First-principles data

We ran rMS-RPBEl on a Te substitutional on Cd in wurtzite CdS (sublattice concentration 1/24) and found that its substitution energy is 2.91 eV. When the V6Mo (11-20) surface (space group R-3, rhombohedral) (16.7 Å thin film) is calculated with PBEsol, the work function φ is 4.21 eV. When a neutral Si vacancy (site 4 of 7) in Si13C (space group Imm2) (28-atom cell) is calculated with r2SCAN (remark: doubtful: the moment doesn't fit the electron count, so bands are partly filled on this k-mesh), the total spin magnetic moment of the cell is 0.999 μB and the maximum spin magnetic moment on a single atom is 0.156 μB. When the (101) surface of TaV2W3 (space group P4/mmm) (11.8 Å film) is calculated with r2SCAN, the surface energy per unit area is 3.28 J m-2. When an Al substitutional on B in MoB3 (space group R-3m, rhombohedral) (sublattice concentration 1/24) is calculated with r2SCAN+D3(BJ), the substitution energy is 3.33 eV. We ran mBEEF on La4PdSeS2 (space group P2/m) and found that its theoretical E_gap is 0.00 eV. When a two-dimensional structure of W2S3Te (space group C2/m, monoclinic) (layer count 2) is calculated with r2SCAN+D3(BJ), the theoretical direct gap E_g,dir is 1.658 eV. When a slab cut parallel to the (010) plane of YPd6Zn5 (~12 Å thick ({110} of the parent tetragonal lattice)) is calculated with HSE06, the density of states within about 0.2 eV of the Fermi energy is 0.308 states/eV per atom. When Ca2FeReO6 (space group P2_1/c, monoclinic) is calculated with vdW-DF2, the net spin moment is 0.10 Bohr magnetons per atom. When it is measured, the saturation moment per atom is 0.24 μB (double perovskite). When a Sn substitutional on Al (site 2 of 2) in D022 NbAl3 (sublattice concentration 1/27) is calculated with PBEsol, the density of states within about 0.4 eV of the Fermi energy is 0.183 states/eV per atom. When a neutral Mn vacancy in V6MnIn (space group Pm-3, cubic) (32-atom host supercell) is calculated with r2SCAN, the mean radial shift ⟨Δr⟩ of the defect's first neighbours (negative if inward) is 0.106 Å and the max. displacement of host atoms is 0.129 Å. When FeNiSnO4 (space group Imma, orthorhombic) is calculated with r2SCAN, the density of states within about 0.4 eV of the Fermi energy is 0.181 states/eV per atom, the near-E_F spin polarization is -94.45 % and the maximum spin magnetic moment on a single atom is 3.356 μB. When CdZrF6 (space group Fm-3m, cubic) is calculated with r2SCAN, the average volume per atom is 18.9 Å^3/atom. We ran MS0 on Sb2ScBiSe3Te3 (space group Pm, monoclinic) and found that its theoretical E_gap is 0.67 eV. We ran HSE06 on the (11-20) surface of AuBi2Sb (space group R-3m) (10.7 Å film) (remark: doubtful: it includes the strain energy of another functional's geometry) and found that its surface energy per unit area is 0.36 J m-2. When a P substitutional on O (2-fold site) in Al5N3O3 (space group Pmm2, orthorhombic) (sublattice concentration 1/12) is calculated with HSE06, the theoretical maximum gap around the Fermi energy is 2.386 eV, the theoretical ε(lowest unoccupied) − ε(highest occupied) is 2.386 eV, the total spin magnetic moment of the cell is 1 μB and the maximum spin magnetic moment on a single atom is 0.355 μB. When the ScZrTi2P2 (100) surface (space group I4mm, tetragonal) (3.7 Å thin film) is calculated with LDA (remark: doubtful: it includes the strain energy of another functional's geometry), the surface energy per unit area is 2.25 J m-2. We ran PBEsol on Ag2AlGaS4 (space group I-4, tetragonal) and found that its heat of formation is -0.64 eV/atom. We ran SevenNet-l3i5+D3(BJ) (machine-learned potential) on Al5InGa2Sb4As4 (space group P1, triclinic) and found that its K_0 is 59 GPa. We ran TASK on a slab cut parallel to the (001) plane of CoNi2 (~12 Å thick ({111} of the parent cubic lattice)) and found that its density of states within about 0.2 eV of the Fermi energy is 0.964 states/eV per atom, its near-E_F spin polarization is -76.07 % and its maximum spin magnetic moment on a single atom is 2.090 μB. When the (100) surface of Zr2Ge (space group I4/mmm) (3.9 Å film) is calculated with PBEsol, the work function φ is 3.71 eV. We ran rev-vdW-DF2 on HfZrAg2 (space group P4mm, tetragonal) and found that its density of states within about 0.2 eV of the Fermi energy is 0.556 states/eV per atom and its average electron speed at the Fermi level is 4.667 10⁵ m/s. We ran r2SCAN-L on NbNiSi2 (space group P4/nmm) and found that its density of states within about 0.4 eV of the Fermi energy is 0.510 states/eV per atom, its near-E_F spin polarization is -11.66 % and its maximum spin magnetic moment on a single atom is 0.343 μB. We ran LAK on a neutral Si-on-Ge antisite in Si5CGe4 (space group I-4, tetragonal) (40 atoms per supercell, pure elements as reference) (remark: doubtful: it includes the strain energy of another functional's geometry) and found that its E_form is -0.17 eV.